r2SCAN gives the (001) orthorhombic Au5Ag6Cu surface in Immm, orthorhombic (6.0 Å thick film) a surface energy of 1.0 J/m².